{"compound": "hexagonal Nb₃S₄(101̄0)", "space_group": "P6₃/m", "method": "RPBE", "E_ads(O) from RPBE [eV]": -2.23}